First-principles data

formula & symmetry & case & functional & remark & result \\
\hline
Sc5In2Al & I4/mmm & (100) surface, 6.7 Å film & HSE06 & - & workfunction 3.40 eV \\
LuAu3 & Pmmn & - & r2SCAN+rVV10 & - & calculated E$_{gap}$ 0.00 eV \\
Sc$_2$SnN & - & (11$\bar{2}$0) surface slab, approximately 10 Å thick, indexed in the ordered unit cell, with Y on the outermost Sc sites & HSE06 & - & workfunction 2.78 eV \\
Au$_5$Zn$_2$Al$_2$ & C2/m, monoclinic & - & GAM & doubtful: it includes the strain energy of another functional's geometry & ΔE$_f$ -0.07 eV per atom \\
RbMg$_4$Sb$_3$ & P4/mmm, tetragonal & neutral point defect V$_{\mathrm{Rb}}$, 32-atom supercell, elemental reference states & HSE06 & doubtful: it includes the strain energy of another functional's geometry & ΔE$_f$ 2.87 eV \\
Ta$_2$S$_5$ & C2/c, monoclinic & - & evGW0@r2SCAN & - & calculated E$_{gap}$ 1.12 eV \\
Ni$_4$Ag$_3$In$_3$ & P$\bar{3}$m1, trigonal & neutral point defect V$_{\mathrm{Ag}}$ (11-fold site), 30-atom supercell, elemental reference states & SevenNet-0 (machine-learned potential) & - & ΔE$_f$ 0.68 eV \\
Al$_2$SSe$_2$ & Imm2, orthorhombic & (100) surface plane, t$_{film}$ = 11.4 Å & r2SCAN & - & VBM depth below vacuum 6.60 eV \\
SrPd$_4$Ag & F$\bar{4}$3m, cubic & neutral point defect V$_{\mathrm{Ag}}$, 24-atom supercell, elemental reference states & optB86b-vdW & doubtful: it includes the strain energy of another functional's geometry & ΔE$_f$ 0.96 eV \\
Ni$_5$PdC$_2$ & C2, monoclinic & - & HSE06 & - & ΔE$_f$ 0.14 eV per atom \\
MnNi$_6$Zn & P4/mmm, tetragonal & - & PBEsol+DMFT & - & largest persistent d-electron local moment in the paramagnet 3.242 μB; maximum equal-time d-shell moment 3.476 μB \\
Zr$_3$Nb$_3$C$_2$N$_4$ & P4mm, tetragonal & neutral point defect V$_{\mathrm{Nb}}$ (site 2 of 3), 48-atom supercell, elemental reference states & HSE06 & doubtful: it includes the strain energy of another functional's geometry & ΔE$_f$ 3.74 eV \\
Ga6Al2P3As5 & Pm & neutral As-on-Al antisite (site 1 of 2), 32-atom cell, from the pure elements & mBEEF & doubtful: it includes the strain energy of another functional's geometry & ΔE$_f$ 2.96 eV \\
CdZnS2 & Pmn21 & (110) surface, 10.2 Å film & r2SCAN & - & electron affinity χ 3.93 eV \\
Ag$_3$Al & C2/c, monoclinic & (001) surface plane, t$_{film}$ = 9.4 Å & HSEsol & - & calculated E$_{gap}$ 0.00 eV \\
Pt$_2$NiCu$_5$ & R3m, rhombohedral & (11$\bar{2}$0) surface plane, t$_{film}$ = 3.9 Å & PBEsol & - & calculated E$_{gap}$ 0.00 eV \\